- Co3Ca2SrN3 in Pmmm: Boltzmann equation in r2SCAN (remark: without scattering by spins) ratio of the largest to the smallest principal lattice thermal conductivity at 300 K calculated with r2SCAN 6.4, smallest principal value of the lattice thermal conductivity tensor at 300 K calculated with the r²SCAN functional 5.83 W/(m K), direction-averaged lattice contribution to the thermal conductivity at 300 K from Boltzmann transport theory at the r2SCAN level 20.50 W/(m K)
- Sc2PdB3C3Bi in P-6: Boltzmann equation in r2SCAN (remark: without scattering by electrons) ratio of the largest to the smallest principal lattice thermal conductivity at 300 K calculated with r2SCAN 12.4, smallest principal value of the lattice thermal conductivity tensor at 300 K calculated with the r²SCAN functional 2.39 W/(m K), direction-averaged lattice contribution to the thermal conductivity at 300 K from Boltzmann transport theory at the r2SCAN level 20.48 W/(m K)